* a-InGaO (In:Ga = 1:2), O atom (bonded to 2 In and 2 Ga at 1.90 to 2.38 Å), quenched structure 6, no defects: r²SCAN (remark: such values missed their lab check; a learned potential made the glass) quadrupole coupling C_Q of ¹⁷O -2.30 MHz, field-gradient asymmetry η 0.17
* a-InGaO (In:Ga = 1:5), O atom (bonded to 1 In and 2 Ga at 1.87 to 2.13 Å), quenched structure 8, no defects: r²SCAN (remark: such values missed their lab check; a learned potential made the glass) quadrupole coupling C_Q of ¹⁷O 5.32 MHz, field-gradient asymmetry η 0.48
* a-GaZnO (Ga:Zn = 5:1), O atom (bonded to 3 Ga at 1.87 to 1.91 Å), quenched structure 7, no defects: HSE06 on r2SCAN geometries (remark: such values missed their lab check; a learned potential made the glass) quadrupole coupling C_Q of ¹⁷O 6.10 MHz
* InGaZnO₄ (amorphous), O atom (bonded to 1 In, 1 Ga and 1 Zn; 3.21 Å from the defect) at an O vacancy with one H 3.4 Å away (charge -1; as H on metal; the missing O was bonded to 3 In and 1 Ga; the metals nearest to the vacant site are Ga at 1.5 Å, Zn at 1.9 Å, Ga at 2.2 Å, Zn at 3.2 Å and Ga at 3.3 Å): LAK on r2SCAN geometries (remark: such values missed their lab check; a learned potential made the glass; metals trap two of the electrons, and in HSE06 such forms are almost never as stable as charge +1; the sign means little, as η is near 1) quadrupole coupling C_Q of ¹⁷O -5.01 MHz